With HSE06 hybrid DFT, we obtain for a defect pair of a Si antisite on the C site and Ge on the Si site in 4H-silicon carbide (remark: Ge_Si–Si_C(+1) can rearrange into a lower defect; shallow levels aren't counted) a most positive stable charge state of 1 e.